Calculated properties

## MnP-type NiSi(001) (Si-term.) + 1 C(ads) per cell, as-cut d12 = 0.59 Å, second layer (Ni), 103 Å² surface cell
r2SCAN results
remark: the bare face reconstructs in this cell
mean Ni-C bond length between added atoms and the substrate: 2.06 Å
mean Si-C bond length between added atoms and the substrate: 1.77 Å

## MnP-structured NiSi(010) with a thin SiC capping layer made by melt-quenching, layer areal density 44 atoms/nm², average of 2 samples, 114 Å² in-plane cell
r2SCAN results
remark: a learned potential made the layer
mean Ni-C bond length between added atoms and the substrate: 2.03 Å
mean Ni-Si bond length between added atoms and the substrate: 2.34 Å
mean Si-C bond length between added atoms and the substrate: 1.94 Å
mean Si-Si bond length between added atoms and the substrate: 2.56 Å